Relaxed structures from a DFT study of these cases:
- a 2-atom Nb cluster on TiN(111), with a full layer of O in the places of the next N
- a single Nb adatom on TiN(111), with a full layer of O in the places of the next N
- a 3-atom Nb cluster on TiN(111), with a full layer of O in the places of the next N
- a 4-atom Nb cluster on TiN(111), with a full layer of O in the places of the next N
- a 5-atom Nb cluster on TiN(111), with a full layer of O in the places of the next N
- a 6-atom Nb cluster on TiN(111), with a full layer of O in the places of the next N

They can include metastable forms and reference structures, such as a clean host or a free molecule. Learned potentials proposed many of the starting structures, and made any amorphous part.

A slab (N36Nb3O24Ti48), relaxed in r2SCAN+rVV10 with the first 48 atoms held:
111
Lattice="10.3475 0 0 -5.1737 8.9612 0 0 0 27.7" pbc="T T F"
O 1.725 0 2
O 6.898 0 2
O -0.862 1.494 2
O 4.311 1.494 2
O 1.725 2.987 2
O 6.898 2.987 2
O -0.862 4.481 2
O 4.311 4.481 2
O -3.449 5.974 2
O 1.725 5.974 2
O -0.862 7.468 2
O 4.311 7.468 2
Ti 3.449 0 2.95
Ti 8.623 0 2.95
Ti 0.862 1.494 2.95
Ti 6.036 1.494 2.95
Ti -1.725 2.987 2.95
Ti 3.449 2.987 2.95
Ti 0.862 4.481 2.95
Ti 6.036 4.481 2.95
Ti -1.725 5.974 2.95
Ti 3.449 5.974 2.95
Ti -4.312 7.468 2.95
Ti 0.862 7.468 2.95
N 0 0 4.17
N 5.174 0 4.17
N 2.587 1.494 4.17
N 7.761 1.494 4.17
N 0 2.987 4.17
N 5.174 2.987 4.17
N -2.587 4.481 4.17
N 2.587 4.481 4.17
N 0 5.974 4.17
N 5.174 5.974 4.17
N -2.587 7.468 4.17
N 2.587 7.468 4.17
Ti 1.725 0 5.389
Ti 6.898 0 5.389
Ti -0.862 1.494 5.389
Ti 4.311 1.494 5.389
Ti 1.725 2.987 5.389
Ti 6.898 2.987 5.389
Ti -0.862 4.481 5.389
Ti 4.311 4.481 5.389
Ti -3.449 5.974 5.389
Ti 1.725 5.974 5.389
Ti -0.862 7.468 5.389
Ti 4.311 7.468 5.389
N 0.864 1.49 6.615
N 6.035 1.494 6.613
N -1.725 2.988 6.613
N 3.446 2.987 6.616
N 0.867 4.485 6.612
N 6.038 4.477 6.608
N -1.723 5.977 6.616
N 3.445 5.975 6.611
N -4.31 7.471 6.611
N 0.864 7.464 6.616
N -1.731 8.96 6.612
N 3.45 8.958 6.604
Ti 5.157 0 7.81
Ti 2.588 1.484 7.841
Ti 7.772 1.473 7.815
Ti 0.007 3.001 7.81
Ti 5.181 2.986 7.837
Ti 2.587 4.502 7.84
Ti 7.758 4.473 7.836
Ti 0.007 5.967 7.842
Ti 5.175 5.973 7.805
Ti -2.607 7.479 7.84
Ti 2.601 7.482 7.832
Ti 5.154 8.955 7.831
N 6.901 0.006 9.022
N 9.479 1.494 9.022
N 4.327 7.441 9.03
N 1.736 0.001 9.069
N 4.312 1.492 9.075
N 1.735 3.019 9.061
N 6.896 2.992 9.052
N -0.862 4.479 9.075
N 4.327 4.469 9.057
N 1.718 5.965 9.069
N 6.901 5.955 9.058
N -0.895 7.474 9.061
Ti 0.885 1.513 10.191
Ti 6.032 1.52 10.219
Ti 8.601 3.006 10.218
Ti 3.454 5.923 10.192
Ti -4.27 7.439 10.194
Ti 0.835 7.459 10.193
Ti 3.441 2.978 10.335
Ti 0.852 4.459 10.335
Ti 6.033 4.486 10.314
Ti -1.713 5.978 10.336
Ti 3.49 8.893 10.293
Ti -1.699 8.96 10.335
O 5.178 2.982 11.247
O 7.763 4.475 11.247
O 2.59 1.494 11.254
O 2.597 4.495 11.259
O -0.003 5.971 11.254
O -2.605 7.467 11.258
O 5.212 0.018 11.417
O -0.036 2.96 11.415
O 5.178 5.967 11.438
O 7.769 1.479 11.49
Nb -0.606 1.202 12.383
Nb 1.844 8.596 12.385
Nb 4.375 7.35 12.673
O 2.656 7.27 13.506
O -5.041 8.796 13.506

A slab (N36Nb3O24Ti48), relaxed in RPBE with the first 48 atoms held:
111
Lattice="10.3475 0 0 -5.1737 8.9612 0 0 0 27.7" pbc="T T F"
O 1.725 0 2
O 6.898 0 2
O -0.862 1.494 2
O 4.311 1.494 2
O 1.725 2.987 2
O 6.898 2.987 2
O -0.862 4.481 2
O 4.311 4.481 2
O -3.449 5.974 2
O 1.725 5.974 2
O -0.862 7.468 2
O 4.311 7.468 2
Ti 3.449 0 2.95
Ti 8.623 0 2.95
Ti 0.862 1.494 2.95
Ti 6.036 1.494 2.95
Ti -1.725 2.987 2.95
Ti 3.449 2.987 2.95
Ti 0.862 4.481 2.95
Ti 6.036 4.481 2.95
Ti -1.725 5.974 2.95
Ti 3.449 5.974 2.95
Ti -4.312 7.468 2.95
Ti 0.862 7.468 2.95
N 0 0 4.17
N 5.174 0 4.17
N 2.587 1.494 4.17
N 7.761 1.494 4.17
N 0 2.987 4.17
N 5.174 2.987 4.17
N -2.587 4.481 4.17
N 2.587 4.481 4.17
N 0 5.974 4.17
N 5.174 5.974 4.17
N -2.587 7.468 4.17
N 2.587 7.468 4.17
Ti 1.725 0 5.389
Ti 6.898 0 5.389
Ti -0.862 1.494 5.389
Ti 4.311 1.494 5.389
Ti 1.725 2.987 5.389
Ti 6.898 2.987 5.389
Ti -0.862 4.481 5.389
Ti 4.311 4.481 5.389
Ti -3.449 5.974 5.389
Ti 1.725 5.974 5.389
Ti -0.862 7.468 5.389
Ti 4.311 7.468 5.389
N 0.863 1.494 6.646
N 6.034 1.494 6.639
N -1.724 2.989 6.639
N 3.45 2.986 6.639
N 6.036 4.481 6.643
N -1.724 5.973 6.639
N 3.45 5.976 6.639
N 0.862 7.468 6.646
N 6.034 7.468 6.639
N 8.619 0.008 6.652
N 0.871 4.481 6.652
N -1.729 8.954 6.652
Ti 5.182 0.006 7.863
Ti 2.588 1.504 7.862
Ti 7.748 1.515 7.891
Ti -0.009 2.983 7.863
Ti 5.161 2.965 7.871
Ti -2.562 4.481 7.871
Ti 2.612 4.481 7.891
Ti -0.01 5.979 7.862
Ti 5.161 5.996 7.871
Ti -2.599 7.446 7.891
Ti 2.587 7.457 7.863
Ti -5.165 8.956 7.863
N 6.881 0.019 9.141
N -0.87 1.519 9.141
N 4.295 1.465 9.136
N 1.75 2.981 9.141
N 6.902 2.98 9.092
N -0.83 4.481 9.136
N 4.303 4.481 9.092
N -3.445 5.981 9.092
N 1.75 5.98 9.141
N -0.87 7.443 9.14
N 4.295 7.496 9.136
N -3.467 8.942 9.141
Ti 6.036 4.481 10.14
Ti 8.609 0.025 10.368
Ti 0.862 1.494 10.433
Ti 5.989 1.522 10.396
Ti -1.726 3.042 10.395
Ti 3.497 2.961 10.395
Ti 0.891 4.481 10.368
Ti -1.725 5.92 10.395
Ti 3.498 6.001 10.396
Ti 5.989 7.439 10.396
Ti 0.863 7.468 10.433
Ti -1.739 8.937 10.368
O -0.009 0.041 11.359
O 2.556 1.465 11.358
O 0.04 2.975 11.358
O 0.04 5.987 11.358
O 2.556 7.496 11.359
O -0.009 8.92 11.358
O 7.764 1.487 11.508
O 2.579 4.481 11.508
O -2.583 7.474 11.508
O 4.941 2.585 12.012
O -2.122 4.481 12.012
O 4.941 6.378 12.015
Nb 6.819 3.125 12.606
Nb 4.468 4.481 12.606
Nb 6.819 5.838 12.606

A slab (N36Nb3O24Ti48), relaxed in PBEsol with the first 48 atoms held:
111
Lattice="10.3475 0 0 -5.1737 8.9612 0 0 0 27.7" pbc="T T F"
O 1.725 0 2
O 6.898 0 2
O -0.862 1.494 2
O 4.311 1.494 2
O 1.725 2.987 2
O 6.898 2.987 2
O -0.862 4.481 2
O 4.311 4.481 2
O -3.449 5.974 2
O 1.725 5.974 2
O -0.862 7.468 2
O 4.311 7.468 2
Ti 3.449 0 2.95
Ti 8.623 0 2.95
Ti 0.862 1.494 2.95
Ti 6.036 1.494 2.95
Ti -1.725 2.987 2.95
Ti 3.449 2.987 2.95
Ti 0.862 4.481 2.95
Ti 6.036 4.481 2.95
Ti -1.725 5.974 2.95
Ti 3.449 5.974 2.95
Ti -4.312 7.468 2.95
Ti 0.862 7.468 2.95
N 0 0 4.17
N 5.174 0 4.17
N 2.587 1.494 4.17
N 7.761 1.494 4.17
N 0 2.987 4.17
N 5.174 2.987 4.17
N -2.587 4.481 4.17
N 2.587 4.481 4.17
N 0 5.974 4.17
N 5.174 5.974 4.17
N -2.587 7.468 4.17
N 2.587 7.468 4.17
Ti 1.725 0 5.389
Ti 6.898 0 5.389
Ti -0.862 1.494 5.389
Ti 4.311 1.494 5.389
Ti 1.725 2.987 5.389
Ti 6.898 2.987 5.389
Ti -0.862 4.481 5.389
Ti 4.311 4.481 5.389
Ti -3.449 5.974 5.389
Ti 1.725 5.974 5.389
Ti -0.862 7.468 5.389
Ti 4.311 7.468 5.389
N 8.618 0.009 6.605
N 0.862 1.494 6.6
N 6.034 1.492 6.593
N -1.722 2.987 6.593
N 3.448 2.985 6.593
N 0.873 4.481 6.605
N 6.036 4.481 6.597
N -1.722 5.974 6.593
N 3.448 5.977 6.593
N -4.313 7.47 6.593
N 0.862 7.468 6.6
N -1.73 8.952 6.605
Ti 0.003 0.001 7.785
Ti 5.177 0 7.786
Ti 2.585 1.496 7.785
Ti 7.747 1.518 7.817
Ti -0.001 2.984 7.785
Ti 5.157 2.959 7.794
Ti -2.554 4.481 7.794
Ti 2.614 4.481 7.817
Ti -0.001 5.977 7.785
Ti 5.157 6.003 7.794
Ti -2.601 7.444 7.817
Ti 2.585 7.465 7.786
N 6.881 0.018 9.035
N -0.869 1.517 9.035
N 4.293 1.462 9.027
N 1.749 2.981 9.035
N 6.902 2.982 8.981
N -0.826 4.481 9.027
N 4.305 4.481 8.981
N -3.446 5.98 8.981
N 1.748 5.98 9.035
N -0.869 7.444 9.035
N 4.293 7.499 9.027
N -3.466 8.944 9.035
Ti 6.036 4.481 9.985
Ti 8.612 0.019 10.237
Ti 5.994 1.505 10.245
Ti -1.713 3.03 10.245
Ti 3.48 2.956 10.245
Ti 0.884 4.481 10.237
Ti -1.713 5.932 10.245
Ti 3.481 6.006 10.246
Ti 5.994 7.457 10.246
Ti -1.735 8.943 10.237
Ti 0.862 1.494 10.29
Ti 0.862 7.468 10.291
O -0.007 0.034 11.195
O 2.56 1.471 11.195
O 0.033 2.976 11.195
O 0.033 5.986 11.195
O 2.56 7.491 11.196
O -0.007 8.927 11.195
O 7.758 1.498 11.334
O 2.591 4.481 11.334
O -2.589 7.464 11.334
O 4.956 2.611 11.773
O -2.153 4.481 11.772
O 4.956 6.351 11.774
Nb 6.815 3.131 12.382
Nb 4.477 4.481 12.381
Nb 6.815 5.831 12.381

A slab (N36Nb3O24Ti48, net moment 2 μB), relaxed in RPBE with the first 48 atoms held:
111
Lattice="10.3475 0 0 -5.1737 8.9612 0 0 0 27.7" pbc="T T F"
O 1.725 0 2
O 6.898 0 2
O -0.862 1.494 2
O 4.311 1.494 2
O 1.725 2.987 2
O 6.898 2.987 2
O -0.862 4.481 2
O 4.311 4.481 2
O -3.449 5.974 2
O 1.725 5.974 2
O -0.862 7.468 2
O 4.311 7.468 2
Ti 3.449 0 2.95
Ti 8.623 0 2.95
Ti 0.862 1.494 2.95
Ti 6.036 1.494 2.95
Ti -1.725 2.987 2.95
Ti 3.449 2.987 2.95
Ti 0.862 4.481 2.95
Ti 6.036 4.481 2.95
Ti -1.725 5.974 2.95
Ti 3.449 5.974 2.95
Ti -4.312 7.468 2.95
Ti 0.862 7.468 2.95
N 0 0 4.17
N 5.174 0 4.17
N 2.587 1.494 4.17
N 7.761 1.494 4.17
N 0 2.987 4.17
N 5.174 2.987 4.17
N -2.587 4.481 4.17
N 2.587 4.481 4.17
N 0 5.974 4.17
N 5.174 5.974 4.17
N -2.587 7.468 4.17
N 2.587 7.468 4.17
Ti 1.725 0 5.389
Ti 6.898 0 5.389
Ti -0.862 1.494 5.389
Ti 4.311 1.494 5.389
Ti 1.725 2.987 5.389
Ti 6.898 2.987 5.389
Ti -0.862 4.481 5.389
Ti 4.311 4.481 5.389
Ti -3.449 5.974 5.389
Ti 1.725 5.974 5.389
Ti -0.862 7.468 5.389
Ti 4.311 7.468 5.389
N 8.623 0.004 6.639
N 0.864 1.493 6.644
N 6.031 1.493 6.646
N -1.726 2.99 6.641
N 0.864 4.481 6.641
N 6.034 4.481 6.644
N -1.726 5.972 6.641
N 0.864 7.468 6.644
N 6.031 7.468 6.646
N -1.725 8.958 6.639
N 3.449 2.981 6.65
N 3.449 5.98 6.65
Ti 5.165 0 7.9
Ti 10.339 0 7.9
Ti 2.589 1.479 7.896
Ti 7.754 1.497 7.869
Ti -0.005 2.992 7.875
Ti 5.176 2.995 7.883
Ti 2.584 4.481 7.864
Ti 7.751 4.481 7.885
Ti -0.005 5.97 7.875
Ti 5.177 5.967 7.883
Ti -2.594 7.465 7.869
Ti 2.589 7.483 7.896
N 1.73 0.014 9.129
N -0.863 1.497 9.134
N 4.293 1.487 9.13
N 1.729 2.988 9.138
N 6.893 2.995 9.131
N -0.844 4.481 9.118
N 4.306 4.481 9.14
N 1.729 5.974 9.138
N 6.893 5.967 9.131
N -0.863 7.465 9.134
N 4.293 7.474 9.131
N 1.73 8.948 9.13
Ti 6.014 1.437 10.28
Ti -1.681 2.972 10.295
Ti -1.681 5.989 10.295
Ti -4.334 7.525 10.28
Ti 8.605 0.024 10.413
Ti 0.87 1.49 10.42
Ti 3.452 2.977 10.378
Ti 0.888 4.481 10.42
Ti 6.027 4.481 10.359
Ti 3.452 5.985 10.378
Ti 0.87 7.472 10.42
Ti -1.742 8.937 10.413
O -0.007 0.013 11.377
O 2.572 1.476 11.376
O 0.021 2.987 11.361
O 2.586 4.481 11.364
O 0.021 5.975 11.361
O 2.572 7.486 11.376
O -0.007 8.949 11.377
O 7.745 1.532 11.505
O 5.097 2.918 11.537
O 5.097 6.044 11.537
O -2.602 7.429 11.504
O -2.371 4.481 11.636
Nb 6.73 3.164 12.697
Nb 6.73 5.797 12.698
Nb 6.353 4.48 14.855

A slab (N36Nb3O24Ti48, net moment 1.9 μB), relaxed in PBEsol with the first 48 atoms held:
111
Lattice="10.3475 0 0 -5.1737 8.9612 0 0 0 27.7" pbc="T T F"
O 1.725 0 2
O 6.898 0 2
O -0.862 1.494 2
O 4.311 1.494 2
O 1.725 2.987 2
O 6.898 2.987 2
O -0.862 4.481 2
O 4.311 4.481 2
O -3.449 5.974 2
O 1.725 5.974 2
O -0.862 7.468 2
O 4.311 7.468 2
Ti 3.449 0 2.95
Ti 8.623 0 2.95
Ti 0.862 1.494 2.95
Ti 6.036 1.494 2.95
Ti -1.725 2.987 2.95
Ti 3.449 2.987 2.95
Ti 0.862 4.481 2.95
Ti 6.036 4.481 2.95
Ti -1.725 5.974 2.95
Ti 3.449 5.974 2.95
Ti -4.312 7.468 2.95
Ti 0.862 7.468 2.95
N 0 0 4.17
N 5.174 0 4.17
N 2.587 1.494 4.17
N 7.761 1.494 4.17
N 0 2.987 4.17
N 5.174 2.987 4.17
N -2.587 4.481 4.17
N 2.587 4.481 4.17
N 0 5.974 4.17
N 5.174 5.974 4.17
N -2.587 7.468 4.17
N 2.587 7.468 4.17
Ti 1.725 0 5.389
Ti 6.898 0 5.389
Ti -0.862 1.494 5.389
Ti 4.311 1.494 5.389
Ti 1.725 2.987 5.389
Ti 6.898 2.987 5.389
Ti -0.862 4.481 5.389
Ti 4.311 4.481 5.389
Ti -3.449 5.974 5.389
Ti 1.725 5.974 5.389
Ti -0.862 7.468 5.389
Ti 4.311 7.468 5.389
N 8.624 0.002 6.594
N 0.864 1.492 6.597
N 6.031 1.495 6.6
N -1.727 2.99 6.595
N 3.449 2.982 6.604
N 0.862 4.481 6.595
N 6.036 4.481 6.599
N -1.727 5.972 6.595
N 3.449 5.98 6.604
N 0.864 7.47 6.597
N 6.031 7.467 6.6
N -1.723 8.96 6.594
Ti 5.169 0.002 7.823
Ti 2.589 1.483 7.816
Ti 7.755 1.493 7.791
Ti -0.005 2.988 7.795
Ti 5.175 2.994 7.803
Ti 2.58 4.481 7.786
Ti 7.753 4.481 7.809
Ti -0.005 5.973 7.795
Ti 5.175 5.968 7.804
Ti -2.592 7.468 7.791
Ti 2.589 7.478 7.816
Ti 5.169 8.96 7.823
N 1.732 0.016 9.021
N -0.861 1.494 9.025
N 4.294 1.489 9.022
N 1.728 2.987 9.03
N 6.895 2.99 9.02
N -0.843 4.481 9.009
N 4.3 4.481 9.029
N 1.728 5.974 9.03
N 6.895 5.971 9.02
N -0.861 7.468 9.025
N 4.294 7.473 9.022
N 1.732 8.946 9.021
Ti 6.011 1.432 10.152
Ti -1.677 2.97 10.162
Ti 3.453 2.977 10.248
Ti 6.026 4.481 10.22
Ti -1.677 5.991 10.162
Ti 3.453 5.985 10.248
Ti -4.336 7.529 10.152
Ti 8.604 0.026 10.272
Ti 0.87 1.49 10.278
Ti 0.885 4.481 10.272
Ti 0.87 7.472 10.279
Ti -1.744 8.936 10.272
O -0.005 0.01 11.208
O 2.573 1.482 11.204
O 0.015 2.987 11.192
O 2.586 4.481 11.194
O 0.015 5.974 11.192
O 2.573 7.48 11.204
O -0.005 8.952 11.208
O 7.755 1.51 11.345
O -2.592 7.452 11.346
O 5.094 2.922 11.36
O -2.386 4.481 11.424
O 5.094 6.039 11.36
Nb 6.76 3.141 12.435
Nb 6.76 5.82 12.435
Nb 6.378 4.481 14.53

A slab (N36Nb4O24Ti48, net moment 0.5 μB), relaxed in r2SCAN+rVV10 with the first 48 atoms held:
112
Lattice="10.3475 0 0 -5.1737 8.9612 0 0 0 27.7" pbc="T T F"
O 1.725 0 2
O 6.898 0 2
O -0.862 1.494 2
O 4.311 1.494 2
O 1.725 2.987 2
O 6.898 2.987 2
O -0.862 4.481 2
O 4.311 4.481 2
O -3.449 5.974 2
O 1.725 5.974 2
O -0.862 7.468 2
O 4.311 7.468 2
Ti 3.449 0 2.95
Ti 8.623 0 2.95
Ti 0.862 1.494 2.95
Ti 6.036 1.494 2.95
Ti -1.725 2.987 2.95
Ti 3.449 2.987 2.95
Ti 0.862 4.481 2.95
Ti 6.036 4.481 2.95
Ti -1.725 5.974 2.95
Ti 3.449 5.974 2.95
Ti -4.312 7.468 2.95
Ti 0.862 7.468 2.95
N 0 0 4.17
N 5.174 0 4.17
N 2.587 1.494 4.17
N 7.761 1.494 4.17
N 0 2.987 4.17
N 5.174 2.987 4.17
N -2.587 4.481 4.17
N 2.587 4.481 4.17
N 0 5.974 4.17
N 5.174 5.974 4.17
N -2.587 7.468 4.17
N 2.587 7.468 4.17
Ti 1.725 0 5.389
Ti 6.898 0 5.389
Ti -0.862 1.494 5.389
Ti 4.311 1.494 5.389
Ti 1.725 2.987 5.389
Ti 6.898 2.987 5.389
Ti -0.862 4.481 5.389
Ti 4.311 4.481 5.389
Ti -3.449 5.974 5.389
Ti 1.725 5.974 5.389
Ti -0.862 7.468 5.389
Ti 4.311 7.468 5.389
N 3.448 0.004 6.614
N 0.865 1.498 6.623
N 6.042 1.491 6.609
N -1.73 2.995 6.603
N 3.446 2.993 6.614
N 0.858 4.484 6.611
N 6.037 4.485 6.603
N -1.729 5.978 6.619
N 3.451 5.972 6.613
N -4.308 7.465 6.616
N 0.867 7.461 6.611
N 3.453 8.947 6.602
Ti 2.597 1.496 7.809
Ti 7.803 1.48 7.802
Ti -0.016 3.001 7.821
Ti 5.175 2.995 7.794
Ti 2.568 4.48 7.838
Ti 7.755 4.486 7.833
Ti -0.01 5.981 7.838
Ti 5.182 5.966 7.832
Ti -2.583 7.494 7.835
Ti 2.582 7.466 7.846
Ti -0.006 8.944 7.809
Ti 5.174 8.959 7.81
N 4.311 1.492 9.045
N 6.915 2.989 9.029
N 4.311 4.484 9.021
N 1.711 5.965 9.05
N 1.75 8.959 9.029
N 9.477 1.493 9.051
N 1.718 3.002 9.065
N -0.852 4.475 9.068
N 6.882 5.979 9.061
N -0.872 7.487 9.073
N 4.321 7.475 9.062
N -3.453 8.943 9.08
Ti 6.108 1.488 10.132
Ti 0.799 1.504 10.214
Ti -1.758 5.939 10.229
Ti 3.42 5.996 10.245
Ti 0.916 7.448 10.217
Ti 8.649 0.001 10.321
Ti -1.714 3 10.318
Ti 3.479 3.037 10.261
Ti 0.847 4.525 10.332
Ti 6.02 4.471 10.278
Ti 6.008 7.412 10.337
Ti -1.715 8.949 10.331
O 7.787 1.493 11.242
O -0.013 2.992 11.247
O 0.011 0.003 11.252
O 2.518 1.551 11.277
O 7.739 4.461 11.258
O 2.599 7.474 11.259
O 5.387 0.089 11.403
O 5.316 2.813 11.41
O -0.057 6.041 11.383
O -2.676 7.385 11.431
O 2.482 4.51 11.453
O 5.15 5.968 11.456
Nb 4.27 4.279 12.319
Nb -0.992 7.852 12.508
Nb 5.22 1.449 13.117
Nb 2.909 1.154 13.209

A slab (N36Nb4O24Ti48, net moment 0.5 μB), relaxed in r2SCAN+rVV10 with the first 48 atoms held:
112
Lattice="10.3475 0 0 -5.1737 8.9612 0 0 0 27.7" pbc="T T F"
O 1.725 0 2
O 6.898 0 2
O -0.862 1.494 2
O 4.311 1.494 2
O 1.725 2.987 2
O 6.898 2.987 2
O -0.862 4.481 2
O 4.311 4.481 2
O -3.449 5.974 2
O 1.725 5.974 2
O -0.862 7.468 2
O 4.311 7.468 2
Ti 3.449 0 2.95
Ti 8.623 0 2.95
Ti 0.862 1.494 2.95
Ti 6.036 1.494 2.95
Ti -1.725 2.987 2.95
Ti 3.449 2.987 2.95
Ti 0.862 4.481 2.95
Ti 6.036 4.481 2.95
Ti -1.725 5.974 2.95
Ti 3.449 5.974 2.95
Ti -4.312 7.468 2.95
Ti 0.862 7.468 2.95
N 0 0 4.17
N 5.174 0 4.17
N 2.587 1.494 4.17
N 7.761 1.494 4.17
N 0 2.987 4.17
N 5.174 2.987 4.17
N -2.587 4.481 4.17
N 2.587 4.481 4.17
N 0 5.974 4.17
N 5.174 5.974 4.17
N -2.587 7.468 4.17
N 2.587 7.468 4.17
Ti 1.725 0 5.389
Ti 6.898 0 5.389
Ti -0.862 1.494 5.389
Ti 4.311 1.494 5.389
Ti 1.725 2.987 5.389
Ti 6.898 2.987 5.389
Ti -0.862 4.481 5.389
Ti 4.311 4.481 5.389
Ti -3.449 5.974 5.389
Ti 1.725 5.974 5.389
Ti -0.862 7.468 5.389
Ti 4.311 7.468 5.389
N 8.626 0.015 6.602
N 0.866 1.497 6.617
N 6.04 1.5 6.611
N -1.722 2.99 6.613
N 3.445 2.984 6.619
N 0.863 4.476 6.603
N 6.032 4.478 6.61
N -1.728 5.969 6.614
N 3.444 5.967 6.603
N -4.309 7.463 6.623
N 0.868 7.471 6.609
N -1.725 8.958 6.614
Ti 0 0.003 7.81
Ti 5.168 0.018 7.808
Ti 2.591 1.468 7.835
Ti 7.756 1.496 7.846
Ti 0.009 2.995 7.833
Ti 5.164 2.981 7.837
Ti 2.581 4.476 7.833
Ti 7.743 4.481 7.838
Ti 0.002 5.967 7.795
Ti 5.158 5.961 7.821
Ti -2.576 7.465 7.808
Ti 2.629 7.482 7.803
N 6.924 0.003 9.029
N 6.885 2.997 9.049
N -0.863 4.478 9.021
N 1.74 5.972 9.03
N -0.862 7.47 9.045
N 1.721 0.018 9.08
N -0.852 1.486 9.062
N 4.301 1.475 9.073
N 1.708 2.983 9.061
N 4.322 4.487 9.068
N 6.891 5.959 9.065
N 4.304 7.469 9.051
Ti 0.934 7.475 10.132
Ti 6.089 1.514 10.216
Ti 3.416 3.024 10.229
Ti 8.593 2.965 10.244
Ti 5.973 7.458 10.215
Ti 3.459 0.012 10.332
Ti 8.649 -0.001 10.32
Ti 0.834 1.549 10.337
Ti 6.02 4.437 10.332
Ti 0.847 4.49 10.278
Ti -1.695 5.923 10.26
Ti 3.459 5.962 10.317
O 5.161 5.97 11.247
O 2.613 7.468 11.242
O 7.773 1.488 11.258
O 2.565 4.501 11.258
O -2.654 7.41 11.276
O -5.163 8.958 11.253
O 2.5 1.577 11.431
O 5.117 2.922 11.38
O 0.138 6.15 11.41
O 0.213 8.872 11.405
O -0.024 2.993 11.457
O 7.655 4.45 11.452
Nb -0.904 4.68 12.32
Nb 4.18 1.108 12.511
Nb 0.047 7.507 13.118
Nb -2.262 7.805 13.209

A slab (N36Nb4O24Ti48, net moment 1 μB), relaxed in r2SCAN+rVV10 with the first 48 atoms held:
112
Lattice="10.3475 0 0 -5.1737 8.9612 0 0 0 27.7" pbc="T T F"
O 1.725 0 2
O 6.898 0 2
O -0.862 1.494 2
O 4.311 1.494 2
O 1.725 2.987 2
O 6.898 2.987 2
O -0.862 4.481 2
O 4.311 4.481 2
O -3.449 5.974 2
O 1.725 5.974 2
O -0.862 7.468 2
O 4.311 7.468 2
Ti 3.449 0 2.95
Ti 8.623 0 2.95
Ti 0.862 1.494 2.95
Ti 6.036 1.494 2.95
Ti -1.725 2.987 2.95
Ti 3.449 2.987 2.95
Ti 0.862 4.481 2.95
Ti 6.036 4.481 2.95
Ti -1.725 5.974 2.95
Ti 3.449 5.974 2.95
Ti -4.312 7.468 2.95
Ti 0.862 7.468 2.95
N 0 0 4.17
N 5.174 0 4.17
N 2.587 1.494 4.17
N 7.761 1.494 4.17
N 0 2.987 4.17
N 5.174 2.987 4.17
N -2.587 4.481 4.17
N 2.587 4.481 4.17
N 0 5.974 4.17
N 5.174 5.974 4.17
N -2.587 7.468 4.17
N 2.587 7.468 4.17
Ti 1.725 0 5.389
Ti 6.898 0 5.389
Ti -0.862 1.494 5.389
Ti 4.311 1.494 5.389
Ti 1.725 2.987 5.389
Ti 6.898 2.987 5.389
Ti -0.862 4.481 5.389
Ti 4.311 4.481 5.389
Ti -3.449 5.974 5.389
Ti 1.725 5.974 5.389
Ti -0.862 7.468 5.389
Ti 4.311 7.468 5.389
N 3.451 0.005 6.616
N 0.862 1.494 6.61
N 6.031 1.495 6.616
N -1.724 2.988 6.607
N 3.45 2.986 6.607
N 0.857 4.48 6.616
N 6.036 4.481 6.61
N -1.723 5.97 6.616
N 3.452 5.978 6.616
N -4.312 7.468 6.607
N 0.862 7.468 6.612
N 3.452 8.958 6.616
Ti 2.589 1.502 7.843
Ti 7.76 1.493 7.814
Ti -0.008 2.985 7.843
Ti 5.166 2.989 7.843
Ti 2.587 4.481 7.814
Ti 7.763 4.473 7.843
Ti 0.008 5.988 7.832
Ti 5.179 5.98 7.843
Ti -2.586 7.468 7.814
Ti 2.571 7.468 7.832
Ti 0.008 8.948 7.831
Ti -5.168 8.955 7.843
N 4.302 1.509 9.043
N -0.871 4.465 9.043
N 4.33 7.468 9.043
N 1.717 0 9.057
N -0.859 1.5 9.057
N 1.729 2.981 9.057
N 6.902 2.994 9.057
N 4.315 4.474 9.057
N 1.72 5.982 9.078
N 6.891 5.974 9.057
N -0.854 7.468 9.078
N 1.72 8.954 9.078
Ti 3.402 0.049 10.196
Ti 8.689 0.017 10.196
Ti 6.017 1.56 10.196
Ti 0.844 4.415 10.196
Ti -1.772 5.925 10.196
Ti 3.516 5.958 10.196
Ti 0.862 1.494 10.332
Ti 3.436 3.011 10.313
Ti 8.609 2.964 10.313
Ti 6.036 4.481 10.332
Ti -4.284 7.468 10.313
Ti 0.862 7.468 10.344
O 0.019 0.008 11.252
O 2.571 1.507 11.252
O -0.003 2.967 11.252
O 5.171 3.008 11.252
O 7.744 4.468 11.252
O 5.193 5.967 11.252
O 7.763 1.498 11.399
O 2.589 4.477 11.398
O -2.591 7.468 11.398
O 5.054 0.207 11.533
O -0.119 5.767 11.533
O 2.827 7.468 11.533
Nb 1.67 6.069 12.516
Nb -0.753 7.468 12.516
Nb 1.67 8.867 12.515
Nb 0.862 7.467 14.537
